Computed values

Compound, Case, Method, Remark, Result
W substituting for Mo at the (114)[1-10] symmetric tilt grain boundary in C11b MoSi2, "substituting on the most open Mo site, one solute atom per 0.81 nm²", r2SCAN, not checked against measurements, ΔE_seg from a substitutional site in bulk MoSi2 (negative = attractive) 0.08 eV
Al substituting for Mo at the coincidence interface of tetragonal MoSi2(110) with Si-terminated 3C-SiC(111), "substituting for Mo 1.3 Å from the interface plane, one solute atom per 0.71 nm², matched at 4:9 surface cells, rotated by 0.1°, SiC strained by -2% and -2.3%", r2SCAN, "not checked against measurements; an idealized interface, with no sites tried inside the SiC", ΔE_seg from a substitutional site in bulk MoSi2 (negative = attractive) -1.88 eV
B occupying Si sites at the coincidence-lattice interface of tetragonal MoSi2(110) against N-terminated TiN(111), "substituting for Si 1.3 Å from the interface plane, one solute atom per 0.71 nm², matched at 4:9 surface cells, rotated by 0.1°, TiN strained by 0.9% and 0.6%", r2SCAN, "not checked against measurements; an idealized interface, with no sites tried inside the TiN", ΔE_seg from a substitutional site in bulk MoSi2 (negative = attractive) -0.36 eV
Mn in place of Mo at the coincidence heterointerface of tetragonal MoSi2(110) and O-terminated trigonal α-quartz SiO2(0001), "one solute atom per 1.59 nm², matched at 9:7 surface cells, rotated by 19°, SiO2 strained by 4.4% and 4%", r2SCAN, "not checked against measurements; an idealized interface, with no sites tried inside the SiO2; the partner has distorted", "E_seg at the most stable segregation site, relative to a substitutional site in bulk MoSi2 (negative if bound) -2.01 eV"
Mn on the Si site at the coincidence interface between tetragonal MoSi2(110) and Ta-terminated TaN(0001) in the WC structure, "one solute atom per 0.71 nm², matched at 4:9 surface cells, rotated by 0.1°, TaN strained by 2.8% and 2.5%", PBEsol, "not checked against measurements; an idealized interface, with no sites tried inside the TaN", "E_seg at the most stable segregation site, relative to a substitutional site in bulk MoSi2 (negative if bound) -1.38 eV"
As substituting for Si at the coincidence interface of tetragonal MoSi2(110) with N-terminated wurtzite AlN(000-1), "one solute atom per 0.71 nm², matched at 4:9 surface cells, rotated by 0.1°, AlN strained by -2.8% and -3.1%", r2SCAN, "not checked against measurements; an idealized interface, with no sites tried inside the AlN", "E_seg at the most stable segregation site, relative to a substitutional site in bulk MoSi2 (negative if bound) -0.60 eV"
B on the Si site at the tetragonal MoSi2(110)/Ru(0001) coincidence interface, "one solute atom per 1.24 nm², matched at 7:19 surface cells, rotated by 4.2°, Ru strained by 1.6% and 1.3%", r2SCAN, "not checked against measurements; an idealized interface, with no sites tried inside the Ru", "E_seg at the most stable segregation site, relative to a substitutional site in bulk MoSi2 (negative if bound) -0.70 eV"
Al substituting for Mo at the coincidence interface of tetragonal MoSi2(110) with bilayer graphene, "one solute atom per 0.71 nm², matched at 4:13 surface cells, rotated by 13.9°, graphene strained by 2.1% and 1.8%", rev-vdW-DF2, "not checked against measurements; an idealized interface, with no sites tried inside the graphene", "E_seg at the most stable segregation site, relative to a substitutional site in bulk MoSi2 (negative if bound) -2.96 eV"